* Fd-3m Si(110) on F-43m ZrCoBi(110): r²SCAN+rVV10 ideal work of separation 2.44 J/m², shortest nearest-neighbour distance across the interface 2.25 Å, interface dipole Δ 1.21 eV